Ga_Hf near the a-HfO2/a-InGaZn4O7 interface, z = 0.4 Å into a-HfO2 (z = 0 at interface 2), bonding neighbors: 7 O / HISS (remark: one site in one model; shallow levels aren't counted) / most stable defect charge state with the Fermi energy at the amorphous InGaZn4O7 valence-band edge: 1 e / most stable charge state when EF lies at the CBM of a-InGaZn4O7: -1 e